Computed values

CH3CHOH adsorbed on Ru(0001) precovered with 2.9 PF3 per nm², 1.02 nm² cell / rev-vdW-DF2 / adsorbate net charge from Bader charge analysis: -0.16 e / Δφ on adsorption: -0.47 eV / largest harmonic frequency of the adsorbed species: 3527 1/cm